According to r2SCAN+rVV10//rev-vdW-DF2, the CH2N/Co(0001) adsorption system (remark: the same calculation in rev-vdW-DF2 missed its lab check) has a formation energy (gas-phase references: CH4, NH3, H2) of 1.24 eV. At the LAK on r2SCAN geometries level, an O atom (bonded to 3 In and 1 Ga; 2.78 Å from the defect) at interstitial H (charge -1; as H on metal; nearest metals In at 1.8 Å, In at 1.9 Å, Ga at 2.7 Å, Ga at 3.2 Å and In at 3.4 Å) in amorphous indium gallium zinc oxide with an atomic ratio of In:Ga:Zn = 2:2:1 (remark: such values missed their lab check; a learned potential made the glass; usually not the lowest form at this charge) shows a ¹⁷O quadrupolar coupling constant C_Q of 2.91 MHz. According to DD-PBE0 on HSE06 geometries, the (Ge_{Si}–Ge_{Si}) defect complex in quartz (silica) (P3221, #154) (charge -1, spin 1/2, about C1 symmetry, nucleus: Si with 4 O at 1.58 to 1.63 Å, 3.2 Å from the atom with the most spin) (remark: this charge is never the stable one) has a Voronoi spin population of the atom of 0.004 electrons. At the r2SCAN+rVV10 level, the reaction Hacac → C5H7O2* + H* (by C-H scission; Hacac = acetylacetone (enol)) on Cu (111), bare (lateral cell area: 0.88 nm²) shows a C–H separation at the saddle point for the bond that breaks of 1.58 Å and a lower bound on the imaginary frequency of the transition state of 1070 cm⁻¹.